First-principles data

According to HSE06+D3(BJ), a freestanding sheet of VPt₃S₃Se₅ (Cm) (number of layers: 1) has a theoretical band gap of 0.8 eV.